r2SCAN predicts that Cu8 Ga3 Ti5 (Pm-3m, No. 221) has a magnetization M of 0.15 μB/atom.
r2SCAN predicts that Co1 Ni1 (R-3m, No. 166) has a magnetization M of 1.27 μB/atom. In the lab, Co0.5Ni0.5 (alloy, fcc, Fm-3m) shows a saturation moment per atom of 1.173 μB (298 K).
r²SCAN+rVV10 gives Au2SbI (P-3) a magnetization M of 0.00 μB/atom.
r2SCAN predicts that BaLa3As3S (Pmmn) has a magnetization M of 0.00 μB/atom.
r²SCAN+U gives As1 F5 Sr2 Ti2 (R-3m, No. 166) a magnetization M of 0.00 μB/atom.
r2SCAN gives Cr2 Ga3 Si1 (C2/m, No. 12) a magnetization M of 0.16 μB/atom.
r2SCAN predicts that Mo2 O5 Zr1 (Cmcm, No. 63) has a magnetization M of 0.00 μB/atom.
r²SCAN+U predicts that Fe3MoO6 (R-3) has a magnetization M of 1.20 μB/atom.